## breakup of free Fe(CO)<sub>3</sub>(OH<sub>2</sub>)⁺ into the CO⁺ fragment ion and its neutral partner Fe(CO)<sub>2</sub>(OH<sub>2</sub>)
ωB97M-V//ωB97X-D3(BJ) results
remark: not checked against measurements; a ground state's spin is unsure; spin-contaminated
dissociation energy at 0 K: 9.43 eV

## gas-phase dissociation BMeI2⁺ (rearranged) → BMeI⁺ + I
ωB97M-V//ωB97X-D3(BJ) results
remark: not checked against measurements
dissociation energy at 0 K: 0.81 eV

## the gas-phase dissociation Ru(CO)3(OH2)⁻ (in loosely held pieces) → Ru(CO)3⁻ + H2O
ωB97M-V//ωB97X-D3(BJ) results
remark: not checked against measurements
dissociation energy at 0 K: 0.38 eV

## gas-phase dissociation Hacnac⁺ → CH3NHC(CH2)CHC(O)CH3 + H⁺, parent molecule: 4-methylamino-3-penten-2-one
ωB97M-V//ωB97X-D3(BJ) results
remark: not checked against measurements
dissociation energy at 0 K: 9.73 eV

## [Au(PH<sub>3</sub>)]⁻ → PH<sub>3</sub> + Au⁻ (gas phase)
ωB97M-V//ωB97X-D3(BJ) results
remark: not checked against measurements
dissociation energy at 0 K: 0.20 eV

## dissociation of gas-phase ZrCl(NH<sub>2</sub>)<sub>3</sub>⁺ into Zr(NH<sub>2</sub>)<sub>3</sub>⁺ and Cl
ωB97M-V//ωB97X-D3(BJ) results
remark: not checked against measurements
dissociation energy at 0 K: 2.30 eV

## the gas-phase dissociation AlH2Ph⁺ → AlH2 + Ph⁺
ωB97M-V//ωB97X-D3(BJ) results
remark: not checked against measurements
dissociation energy at 0 K: 3.22 eV

## gas-phase dissociation GeCl3(NMe2)⁺ → GeCl3 + NMe2⁺
ωB97M-V//ωB97X-D3(BJ) results
remark: not checked against measurements; a ground state's spin is unsure; the ion is taken intact, though it has a lower isomer
dissociation energy at 0 K: 3.40 eV